vapor-phase CH2FCF3 splitting into neutral CF3 and CH2F fragments, parent molecule: 1,1,1,2-tetrafluoroethane; B2GP-PLYP-D3(BJ)//ωB97X-D3(BJ) (remark: not checked against measurements); bond dissociation energy at 0 K: 4.03 eV
vapor-phase SeCl(NH2) splitting into neutral SeCl and NH2 fragments; CCSD(T)//ωB97X-D3(BJ) (remark: not checked against measurements); bond dissociation energy at 0 K: 2.59 eV
dissociation of CoCl3 into CoCl2 and Cl in the gas phase; PBE0-D3(BJ)//ωB97X-D3(BJ) (remark: not checked against measurements); bond dissociation energy at 0 K: 1.94 eV
gas-phase dissociation SiCl3(NHMe) → SiCl3 + NHMe; CCSD(T)//ωB97X-D3(BJ) (remark: not checked against measurements); bond dissociation energy at 0 K: 4.51 eV